Simulation summary

At the HSE06 on r2SCAN+rVV10 geometries level, a monolayer of AlInSe3 adopting the α-In2Se3 structure, layer sequence Se–In–Se–Al–Se from top to bottom (polar initial geometry, 4-coordinated metal lower and 6-coordinated metal upper, then relaxed) (remark: not checked against measurements; another form is lower than the polar one) shows a P_2D (out of plane, positive upward) of -13.86 pC/m and a voltage of the top-side vacuum with respect to the bottom-side vacuum of -1.566 V.